AgVOF4 (P21/c) by r2SCAN → rms displacement along one axis at 298 K (Ag) 0.173 Å, rms displacement along one axis at 298 K (V) 0.139 Å, rms displacement along one axis at 298 K (O) 0.173 Å, rms displacement along one axis at 298 K (F) 0.174 Å